{"formula": "C14H13NO4S", "sg": "P21", "xc": "r2SCAN+rVV10 shifted to the HSE06 gap", "n(589 nm) at 8° from the a axis": 1.70, "refractive index nb at 589 nm": 1.82, "refractive index (589 nm, nearly ⊥ ab plane)": 1.90}
{"formula": "Pu2Cs3Cl8", "sg": "P-1", "xc": "r2SCAN+rVV10", "magnetic moment at the Pu site [Bohr magnetons]": 5.08}
{"formula": "PaCa2K3Te6", "sg": "C2/m", "xc": "HSE", "computed direct band gap [eV]": 2.41, "computed band gap including spin-orbit coupling [eV]": 2.00, "computed direct gap Eg,dir with spin-orbit coupling included [eV]": 2.09}
{"formula": "AlCu4Ca", "sg": "Cmmm", "xc": "r²SCAN", "ratio of absorption cross-section to particle volume for a small sphere suspended in water at wavelengths of 400 to 700 nm [μm²/μm³]": 33, "ratio of absorption cross-section to particle volume for a small sphere suspended in water at wavelengths of 700 to 1350 nm [μm²/μm³]": 2.4}